Simulation summary

NaSbSTe (space group Pmm2), at a pressure of 2 GPa
functional: CHGNet 0.3.0 (machine-learned potential)
mean atomic volume: 25.3 Å^3/atom

NbMoN2 (space group Pmm2)
functional: optB88-vdW
average DOS within approximately ±0.2 eV of the Fermi level: 0.428 states/eV per atom

body-centered tetragonal indium metal
functional: r²SCAN
remark: doubtful: it relaxed to a cell whose proportions differ from the given one's by over 8%
elastic stiffness constant C44: 0.13 GPa
expt.: C44 6.55 GPa (single crystal, 293 K)

Cd4Se3S (space group P-43m)
functional: rev-vdW-DF2
remark: without LO-TO splitting
ω_max(Γ): 246 cm^-1

GeSi2N4 (space group Pm)
functional: r²SCAN
calculated energy band gap: 4.28 eV

Ba5SnO6, freestanding sheet
functional: GGA-PBE
remark: doubtful
electron affinity (EA): 0.91 eV

CaMn2S3 (space group P-3m1)
functional: PET-OMat-S (machine-learned potential)
mean atomic volume: 19.3 Å^3/atom

Zr2Ti2CN3 (space group R-3m)
functional: MACE-MPA-0 (machine-learned potential)
G_Hill: 152.2 GPa
E_Hill: 381.4 GPa
elastic stiffness constant C11: 447.6 GPa
elastic stiffness constant C12: 144.5 GPa
elastic stiffness constant C13: 172.0 GPa
elastic stiffness constant C33: 449.8 GPa

GaAl2P2Sb (space group Imm2), on the lattice of GaAl2P2As
functional: PET-OMat-S (machine-learned potential)
K0: 94 GPa

In5Ga2PAs6 (space group R3m), +1.5% biaxial strain in the (0001) plane
functional: GGA-PBEsol
lattice constant a: 4.263 Å
c: 71.54 Å
crystallographic density Dx: 5.282 g/cc
nearest-neighbor distance averaged over all atoms: 2.558 Å
shortest bond length from As to its first coordination sphere: 2.455 Å
longest As–X distance (X = first-shell neighbor): 2.642 Å

La2AsN (space group P4/mmm)
functional: HSE03
calculated energy band gap: 0.00 eV

lead zirconate titanate 50/50 (space group P4/mmm)
functional: GGA-PBEsol
lattice constant a: 4.048 Å
c: 8.020 Å
crystallographic density Dx: 8.205 g/cc
nearest-neighbor distance averaged over all atoms: 2.140 Å
shortest bond length from Ti to its first coordination sphere: 1.909 Å
longest Ti–X distance (X = first-shell neighbor): 2.024 Å

Fe4TiGeO8 (space group I-4m2)
functional: PBE+U
lattice constant a: 6.089 Å
c: 8.524 Å

Nb2CAs MAX phase, (0001) plane strained biaxially by -2.4%
functional: GGA-PBEsol
mean atomic volume: 13.7 Å^3/atom

RuNiGe2 (space group P21/m), +2.4% biaxial strain in the (001) plane, other dimensions held
functional: GGA-PBEsol
nearest-neighbor distance averaged over all atoms: 2.426 Å
shortest bond length from Ni to its first coordination sphere: 2.404 Å
longest Ni–X distance (X = first-shell neighbor): 2.603 Å

TlIn2 (space group P6/mmm)
functional: PET-OMAD-S (machine-learned potential)
heat of formation: 0.02 eV atom⁻¹

Mn4GaAlB4 (space group C2/m)
functional: r²SCAN
remark: doubtful: it includes the strain energy of another functional's geometry
heat of formation: -0.26 eV atom⁻¹

Mg3ScGaO6 (space group R3m)
functional: SevenNet-l3i5 (machine-learned potential)
elastic stiffness constant C44: 56.78 GPa
VRH Poisson's ratio: 0.316
polycrystalline longitudinal sound velocity: 7.671 km s⁻¹
transverse wave speed cT in a polycrystalline solid: 3.979 km s⁻¹
ΘD (elastic): 581.5 K

hexagonal diamond elemental silicon
functional: LDA
ΘD (elastic): 637.4 K
expt.: Si (phase not stated): Debye temperature 625 K (100 to 300 K, calorimetric, chosen to fit specific heat at 100-300 K)

CdBeSSe (space group P3m1)
functional: GGA-PBE
hole conductivity effective mass (directional harmonic mean): 0.449 mₑ

tetragonal YOCl (space group P4/nmm)
functional: GGA-PBE
lowest zone-center optical phonon frequency (negative if imaginary): 83.36 cm^-1

Ta3NbS10 (space group P4mm), at a pressure of 1 GPa
functional: GGA-PBE
lattice constant a: 6.497 Å
c: 11.20 Å
crystallographic density Dx: 3.359 g/cc
nearest-neighbor distance averaged over all atoms: 2.318 Å
shortest bond length from S to its first coordination sphere: 2.262 Å
longest S–X distance (X = first-shell neighbor): 2.363 Å

MoSiC2 (space group P3m1), (0001) plane strained biaxially by +1.6%
functional: GGA-PBE
lowest zone-center optical phonon frequency (negative if imaginary): 161.6 cm^-1

Ag4Cu5Sn2Sb (space group Cm)
functional: PBE+D3
calculated energy band gap: 0.00 eV